Ni14SnSb (space group P4/mmm) was studied in DFT (r2SCAN), where its electrons per atom (filled shells, Sb 5s) equals 1.6, its band centre from the Fermi level (filled shells, Sb 5s) equals -11.03 eV, its electrons per atom (filled shells, Sb 5p) equals 3.6 and its band centre from the Fermi level (filled shells, Sb 5p) equals -5.40 eV.